Crystal & Symmetry & Method & Result \\
\hline
BaNdNbVO6 & P-421m & r²SCAN & spectral width of the hyperbolic region 0.38 eV; chroma 2; CIELAB lightness 41; a* (CIE 1976 L*a*b*) 2; CIE b* -1; lowest plasma energy E$_p$ over electric-field directions 0.12 eV \\
Zr$_3$Zn & Pm$\bar{3}$m, No. 221 & GGA-PBEsol & crystallographic density D$_x$ 7.14 g/cm³; ΔE vs. competing phases -5 meV per atom; D(E$_F$) 0.77 per eV per atom \\
ZnAlSbTe & Pmn2$_1$, No. 31 & G₀W₀@r²SCAN, before the exciton & calculated G₀W₀ quasiparticle gap (excitonic effects neglected) 2.35 eV \\
LiPt$_2$Al$_4$ & P4/mmm, No. 123 & r²SCAN & rms Fermi velocity 10.21 10⁵ m/s; plasma frequency along the a axis 7.45 eV; unscreened plasma frequency along b 7.45 eV; ħω_p,c 6.79 eV \\
C$_4$H$_{11}$NBr$_2$ & Pnma, No. 62 & the static χ⁽²⁾, static, by perturbation theory & largest zero-frequency second-harmonic coefficient d for co-polarized fields 0.00 pm/V; powder-averaged static SHG coefficient 0.00 pm/V \\
SiHBr & P21/m & the Bethe-Salpeter equation (on r²SCAN's bands) & lowest singlet exciton binding energy from the Bethe–Salpeter equation 0.890 eV; E(first bright exciton) − E(S$_1$) 0.000 meV; energy difference ΔE between the first non-dark singlet state and the lowest singlet state 0.000 meV; total oscillator strength f$_{tot}$ of the first bright exciton 1.12 per nm³; oscillator strength of the first bright exciton along its strongest polarization direction 3.3 per nm³; exciton singlet–triplet splitting 202.5 meV \\
BaAg$_4$Cd & Cmmm, No. 65 & GGA-PBEsol & formation energy -0.19 eV/atom \\
Ba$_5$Rh$_2$Pd$_2$Ge$_4$H$_5$F & I$\bar{4}$m2, No. 119 & r²SCAN & G-modulus 16 GPa; Young's modulus E 44 GPa \\